At the PBE0-D3(BJ) on r2SCAN+rVV10 geometries level, the reaction As-Se + HF → As-F + H-Se of one molecule with one As-Se bond in As2Se3 in non-crystalline form (for one representative 2.4 Å As–Se bond, attacked As coordinated by 3 Se, leaving Se by 2 As, As–Se–As angle 106°) (remark: not checked against measurements; a learned potential made the glass) shows an energy of the molecule beside the bond before it reacts (relative to the free gas and the empty glass) of -0.25 eV. At the PBE0-D3(BJ) on r2SCAN+rVV10 geometries level, the reaction Si-O + CH3OH → Si-OCH3 + H-O of one molecule with one Si-O bond in SiOCN (amorphous, 11 at% H, model formula Si40O40N18C10H14) (at one 1.68 Å bond picked for a low product, with the attacked Si bonded to 2 O, 1 N and 1 C, and the leaving O to 2 Si at an angle of 153° to the bond) (remark: not checked against measurements; the glass is a bond-switching model) shows an energy of the molecule beside the bond before it reacts (relative to the free gas and the empty glass) of -0.73 eV.